Computed values

Task: estimate the GGA-PBE result for a NiPtSi2(010) slab in Pmn2_1, No. 31 (10.7 Å thick film).
Answer: density of states within about 0.2 eV of the Fermi energy 0.346 states/eV per atom

Q: What does r2SCAN meta-GGA give for an ordered Ta0.25Nb0.75(110) slab in Fm-3m, No. 225 (9.4 Å thick film)?
A: The density of states within about 0.2 eV of the Fermi energy is 1.300 states/eV per atom.

Task: estimate the PW91 result for Al2Ni in Immm, No. 71.
Answer: density of states within about 0.2 eV of the Fermi energy 0.264 states/eV per atom and average Fermi velocity 7.876 10⁵ m/s

Task: estimate the GGA-PBE result for C49 HfSi2 in Cmcm, No. 63.
Answer: density of states within about 0.2 eV of the Fermi energy 0.225 states/eV per atom

Q: What does GGA-PBEsol give for a WGeSi(100) slab in Ibam, No. 72 (4.0 Å thick film)?
A: The density of states within about 0.2 eV of the Fermi energy is 0.705 states/eV per atom.

Q: What does GGA-PBEsol give for a Ni(110) slab in Fm-3m, No. 225 (6.1 Å thick film)?
A: The density of states within about 0.2 eV of the Fermi energy is 1.749 states/eV per atom, the near-EF spin polarization is -79.78 % and the maximum spin magnetic moment on a single atom is 0.740 μ_B.

Task: estimate the r²SCAN+rVV10 result for a MoPt2-type Pt2V(001) slab (4.2 Å thick film).
Answer: density of states within about 0.2 eV of the Fermi energy 1.656 states/eV per atom

Q: What does GGA-PBE give for a CoIr(11-20) slab in R-3m, No. 166 (6.7 Å thick film) (remark: not the ground state)?
A: The density of states within about 0.2 eV of the Fermi energy is 1.479 states/eV per atom, the near-EF spin polarization is -15.54 % and the maximum spin magnetic moment on a single atom is 1.808 μ_B.

Q: What does optB86b-vdW give for a (111) film of Au3Cu (about 9 Å thick) (remark: doubtful)?
A: The density of states within about 0.2 eV of the Fermi energy is 0.238 states/eV per atom.

Task: estimate the r2SCAN meta-GGA result for an ordered TiSi0.5Ge0.5(010) slab in C2/m, No. 12 (5.5 Å thick film).
Answer: density of states within about 0.2 eV of the Fermi energy 0.859 states/eV per atom

Q: What does GGA-PBEsol give for a WTaN2(11-20) slab in P3m1, No. 156 (7.6 Å thick film)?
A: The density of states within about 0.2 eV of the Fermi energy is 0.447 states/eV per atom.

Q: What does DFT-LDA give for a MnTaGe4(100) slab in C2/m, No. 12 (4.1 Å thick film)?
A: The density of states within about 0.2 eV of the Fermi energy is 0.903 states/eV per atom, the near-EF spin polarization is 0.24 % and the maximum spin magnetic moment on a single atom is 1.917 μ_B.

Task: estimate the GGA-PBEsol result for MnP-type PdSi.
Answer: density of states within about 0.2 eV of the Fermi energy 0.239 states/eV per atom

Q: What does GGA-PBE give for an ordered Hf0.5Zr0.5N(110) slab in P4/mmm, No. 123 (9.0 Å thick film)?
A: The density of states within about 0.2 eV of the Fermi energy is 0.422 states/eV per atom.

Q: What does GGA-PBEsol give for an ω-Zr(0001) slab (11.4 Å thick film)?
A: The density of states within about 0.2 eV of the Fermi energy is 1.263 states/eV per atom.

Task: estimate the DFT-LDA result for a slab cut parallel to the (001) plane of MoW2Si6 (~10 Å thick ({100} of the parent tetragonal lattice), outermost W replaced by Hf).
Answer: density of states within about 0.2 eV of the Fermi energy 0.527 states/eV per atom and maximum spin magnetic moment on a single atom 0.000 μ_B

Task: estimate the r2SCAN meta-GGA result for Ge2SiC in P3m1, No. 156.
Answer: density of states within about 0.2 eV of the Fermi energy 0.179 states/eV per atom

Task: estimate the DFT-LDA result for the (111) surface of Rh in Fm-3m (6.6 Å film) (remark: doubtful: the k-mesh, or the interpolation on it, may be too coarse).
Answer: density of states within about 0.2 eV of the Fermi energy 1.635 states/eV per atom

Q: What does WC give for a slab cut parallel to the (110) plane of InTe (roughly 11 Å in thickness, outermost In sites occupied by Pb)?
A: The density of states within about 0.2 eV of the Fermi energy is 0.371 states/eV per atom.

Q: What does GGA-PBEsol give for a GeSiC(010) slab in Imm2, No. 44 (5.1 Å thick film)?
A: The density of states within about 0.2 eV of the Fermi energy is 0.419 states/eV per atom.

Q: What does LDA (VWN) give for an atomically thin sheet of La2PI2 in P-3m1, No. 164 (number of layers: 3)?
A: The density of states within about 0.2 eV of the Fermi energy is 0.368 states/eV per atom.

Task: estimate the GGA-PBEsol result for an Al4Co3Ru(110) slab in P4/mmm, No. 123 (8.1 Å thick film).
Answer: density of states within about 0.2 eV of the Fermi energy 0.888 states/eV per atom

Q: What does GGA-PBE give for the (111) surface of CuAl3 in Pm-3m (11.2 Å film)?
A: The density of states within about 0.2 eV of the Fermi energy is 0.380 states/eV per atom.

Task: estimate the GGA-PBE result for an atomically thin sheet of NbSe2 in P6_3/mmc, No. 194 (layer count 1).
Answer: density of states within about 0.2 eV of the Fermi energy 0.871 states/eV per atom